DFT results

1. Ca6Pb2NF (Fm-3m): r2SCAN calculated band gap 0.4 eV
2. Li4Nb3V3Sb2O16 (Cm): r2SCAN+U mean Bader charge (Li) 0.91 e, mean Bader charge (Nb) 2.61 e, mean Bader charge (V) 1.82 e, mean Bader charge (Sb) 2.00 e, mean Bader charge (O) -1.31 e
3. intermetallic Sc4Ir2Cu (R-3m): r2SCAN volume 19 Å³ per atom
4. Rb3RhF7 (rubidium rhodium fluoride) (Cm): r2SCAN mean electron effective mass 45.00 electron masses
5. SrCu(HF2)F4 (P-1): r2SCAN electrons per atom (filled shells, Cu 3d) 8.8, band centre from the valence band top (filled shells, Cu 3d) -2.14 eV, electrons per atom (filled shells, H 1s) 0.3, band centre from the valence band top (filled shells, H 1s) -5.70 eV, electrons per atom (filled shells, F 2p) 5.6, band centre from the valence band top (filled shells, F 2p) -2.09 eV
6. Ru4PdGa5 (P4/mmm): r2SCAN mean Bader charge (Ru) -0.59 e, mean Bader charge (Pd) -0.53 e, mean Bader charge (Ga) 0.58 e
7. intermetallic Pd6CuIn3 (P21/m): r2SCAN states at the Fermi level 0.31 per eV per atom
8. WMoTeSeS2 (P3m1): r2SCAN+rVV10 interband ε2 (3 eV) 14, interband ε2 (5 eV) 14
9. Ba2CdThS5 (Cmc21): r2SCAN+rVV10 nearest neighbours (Cd–S) 2.46 Å, nearest neighbours (Th–S) 2.75 Å, nearest neighbours (Ba–S) 3.08 Å
10. PdPtGe2 (palladium platinum germanide) (Pmc21): r2SCAN electrons per atom (filled shells, Pd 4d) 9.2, band centre from the Fermi level (filled shells, Pd 4d) -4.08 eV, electrons per atom (filled shells, Pt 5d) 9.0, band centre from the Fermi level (filled shells, Pt 5d) -4.28 eV, electrons per atom (filled shells, Ge 4s) 1.5, band centre from the Fermi level (filled shells, Ge 4s) -9.20 eV
11. TlPbInCl6 (thallium lead indium chloride) (P312): r2SCAN+rVV10 mean Bader basin volume (Tl) 33.1 Å³, mean Bader basin volume (Pb) 24.8 Å³, mean Bader basin volume (In) 13.6 Å³, mean Bader basin volume (Cl) 33.7 Å³
12. SrMn(CO3)2 (R-3): r2SCAN+U shifted to the HSE06 gap refractive index at long wavelengths 1.67, electronic permittivity 2.80, refractive index at 589 nm 1.69, birefringence at long wavelengths 0.177, birefringence at 589 nm 0.188, Abbe number 54